crystal; space group; system; functional; result
InAlNSb; R3m, #160; -2% (0001) biaxial strain; MACE-MPA-0 (machine-learned potential); "strain energy 3.947 meV atom⁻¹; average in-plane normal stress (+ tensile, − compressive) -1.448 GPa"
CoPt2Ni; Cm, #8; uniaxial strain ∥ [100]: -1.5%, transverse dimensions constant; PBEsol; "mean nearest-neighbor separation 2.553 Å; shortest bond length from Co to its first coordination sphere 2.546 Å; maximum first-shell Co–neighbour separation r_max 2.721 Å"